Simulation summary

zinc-blende InP in F-43m, Sc–vacancy defect pair (Sc_In–V_In), in the lowest-energy configuration along its migration path by PBEsol (remark: a rival form or path lies close; the same calculation in r2SCAN missed its lab check) => relaxation volume in charge state -3 with the Fermi level at the valence band maximum -26.4 Å3, V_rel (q = -3, EF = CBM) -64.9 Å3
adsorbed pyridine on the bare Ni(100) surface, non-dissociative adsorption, θ = 1.04 nm⁻² by r2SCAN+rVV10 => length of the shortest adsorbate-to-surface C-Ni bond 2.00 Å, length of the shortest adsorbate-to-surface N-Ni bond 1.92 Å, largest adsorption-induced change in C-C bond length 0.055 Å, largest adsorption-induced change in C-N bond length 0.048 Å
metal-insulator-metal stack of monoclinic (010) HfO2 with (001) TiN electrodes and an additional oxygen dose of 3.7 × 10¹⁴ atoms/cm², O atom (bonded to 1 Si at 1.69 Å and 3 Hf at 2.22 to 2.46 Å; bonded to the added Si; 4.3 Å into the monoclinic HfO2(010) from the electrode's outer plane) at Si on Hf's site (3.6 Å into the monoclinic HfO2(010) from the electrode's outer plane) in a stack by PBEsol ΔSCF on r2SCAN geometries (remark: atoms' shifts narrowly missed their lab check; one small model of the interface; includes a wider rearrangement of the stack) => O 1s CLS vs. the same atom with the defect absent 0.95 eV, initial-state part of the defect-induced O 1s BE shift (same atom, with vs. without the defect) 0.51 eV, final-state component of the O 1s CLS vs. the same atom in the defect-free cell 0.44 eV
non-crystalline In-Ga oxide of metal composition In:Ga = 1:1, In atom (bonded to 5 O; to 6 O without the defect; 2.12 Å from the defect) at an O vacancy (charge +2; the missing O was bonded to 4 In; nearest metals In at 2.1 Å, In at 2.2 Å, In at 2.2 Å, In at 2.2 Å and Ga at 3.4 Å) by HSE06 on r2SCAN geometries (remark: such values missed their lab check, which had only other elements; a learned potential made the glass) => ¹¹⁵In NQCC (C_Q) -264 MHz
β-Si3N4 in P6_3/m, C–Ti defect pair (C_Si–Ti_Si), total magnetization (μB): 1 for q = +1, 0 for q = 0, metastable minimum for q = +1 by DD-r2SCAN + one-dimensional multiphonon theory with HSE06 coupling (remark: from an extrapolated curve; such values missed their lab check badly, and real capture can be far faster) => direct non-radiative multiphonon capture cross-section for holes at 300 K, defect initially in charge state 0 2.4e-14 cm²
SiI2N(C(CH3)(NCH3))(CH3)* → SiIN(C(CH3)(NCH3))(CH3)* + I* step on NiSi(010) (Ni/Si termination, axes b < a < c) by rev-vdW-DF2 (remark: not checked against measurements) => reaction energy E_rxn, non-interacting separate adsorbates -0.54 eV
TaN in P-6m2, Cd dopant on a Ta site (Cd_Ta), rich limits from the elemental reference phases or the onset of spontaneous vacancy formation, neglecting secondary compound phases by optB86b-vdW on r2SCAN geometries (remark: not checked against measurements; a structure wasn't relaxed in its final electronic state) => solution energy of Cd under Ta-rich conditions, relative to bulk Cd 5.36 eV, solution energy of Cd under N-rich conditions, relative to bulk Cd 2.69 eV
first intermediate on the reaction path for Si–Ge cleavage by NH2O⁻(aq) in SiGe modeled as the SiH(OH)2-GeH3 cluster, 3 further explicit waters, etchant at 1 mol/L, associative path; at this point: adduct by ωB97M-V/SMD//B3LYP-D4 => Wiberg bond index of the Si–Ge bond to the leaving group 0.83, IAO net charge q(Si) of the central atom 1.30 e, charge of the departing Ge atom in the intrinsic atomic orbital basis 0.08 e